Calculated properties

one additional He atom incorporated in an amorphous Ru$_{50}$Ta$_{50}$ matrix (mean over cells, without zero-point energy) was studied in PBEsol on rescaled r2SCAN geometries (remark: not checked against measurements; a site's energy may be too low, if the glass itself settled; for H in metallic glasses such barriers are mostly above the measured ones; a learned potential made the glass), where its activation energy for diffusion equals 1.27 eV. Within r2SCAN, one additional B atom incorporated in an amorphous Ta$_{4}$N$_{5}$ matrix (in one cell, at the highest saddle of the easiest endless path, with nearby atoms N 1.44, N 1.46, Ta 2.36, Ta 2.39, Ta 2.41, Ta 2.62, Ta 2.77 Å away, without zero-point energy) (remark: not checked against measurements; a most stable site has a host atom moved to another place, and a lower one may have been missed; the chain of hops may not join up in DFT; for H in metallic glasses such barriers are mostly above the measured ones; a learned potential made the glass) is found to have an activation energy for diffusion of 3.38 eV. Within RPBE on rescaled r2SCAN geometries, an extra F atom in amorphous Ta50N32O18 (mean over cells, without zero-point energy) (remark: not checked against measurements; a site's energy may be too low, if the glass itself settled; a cell of the glass isn't fully settled; the settled glass's own saddles weren't calculated, which makes the barrier unsure; a most stable site has a host atom moved to another place, and a lower one may have been missed; for H in metallic glasses such barriers are mostly above the measured ones; a learned potential made the glass) is found to have an activation energy for diffusion of 2.85 eV. Within PBEsol on rescaled r2SCAN geometries, one additional S atom incorporated in an amorphous Ti$_{37}$Al$_{27}$C$_{36}$ matrix (in one cell, at the highest saddle of the easiest endless path, with nearby atoms Al 2.23, Al 2.33, Al 2.36, Ti 2.39, Ti 2.66 Å away, without zero-point energy) (remark: not checked against measurements; the glass itself settled at a site, which makes this unsure; a most stable site has a host atom moved to another place, and a lower one may have been missed; for H in metallic glasses such barriers are mostly above the measured ones; a learned potential made the glass) is found to have an activation energy for diffusion of 1.95 eV.